{"formula": "CoCu2Ti", "sg": "P4mm, tetragonal", "xc": "MACE-MPA-0 (machine-learned potential)", "formation enthalpy [eV/atom]": -0.13}
{"formula": "IrPd", "sg": "P4/mmm", "xc": "DFT (PBE)", "formation enthalpy [eV/atom]": 0.20}